Calculations on lead(II) squarate (PbC4O4) in C2/m with HSE06 yield a calculated least direct gap of 3.23 eV.
With HSE06, we obtain for Cu2HfBr6 in R-3 a calculated least direct gap of 3.31 eV.
With HSE06, we obtain for rhombohedral K2Sn2O3 a calculated least direct gap of 1.73 eV.
With HSE06, we obtain for CsCdNbTe4 in I-4 a calculated least direct gap of 1.90 eV.
With HSE06, we obtain for K4Br3Cl in Pm-3m a calculated least direct gap of 5.86 eV.
Calculations on NaAlTe2 in I-42d with HSE06 yield a calculated least direct gap of 3.09 eV.
With HSE06+D3, we obtain for HgHCO3 in P21/c a calculated least direct gap of 4.72 eV, a density of 5.54 g/cm³ and an energy above competing phases of 11 meV/atom.
Calculations on NaSb3O4I2 in P1 with HSE06 yield a calculated least direct gap of 3.05 eV.
With HSE06, we obtain for RbCdBO3 in P213 a calculated least direct gap of 3.45 eV, a density of 4.22 g/cm³ and an energy above competing phases of -13 meV/atom.
Calculations on Cs2SrSnBr6 in I4/m with HSE06 yield a calculated least direct gap of 4.00 eV.
With HSE06, we obtain for SrCa2Bi2 in P-3m1 a calculated least direct gap of 1.44 eV.
Calculations on Lu2GeI2 in R-3m with HSE06 yield a calculated least direct gap of 1.11 eV.